indium zinc oxide (amorphous, 2 In per 1 Zn), In atom (bonded to 5 O; 3.31 Å from the defect) at interstitial H (charge +1; as a hydroxyl; nearest metals Zn at 2.4 Å, Zn at 2.5 Å, Zn at 2.5 Å, In at 2.8 Å and Zn at 2.9 Å) by DFT-r2SCAN (remark: not checked against measurements; a learned potential made the glass; without the cell's charged background, about 0.2 eV higher per unit of positive charge; with the core hole its sign may differ) -> initial-state ΔBE(In 1s) vs. the In mean in the defect-free film -0.02 eV, defect-induced initial-state shift in the In 1s binding energy of the same atom 0.01 eV